Simulation summary

ωB97X-D3(BJ) run on exit-channel complex of the protolysis MoH(O)2Br(g) + H2(g) → MoH2(O)2(g) + HBr(g), spin-zero state finished: H-Br distance (bond that the reaction forms) = 1.43 Å, H-Br Mayer bond order (bond that the reaction forms) = 0.95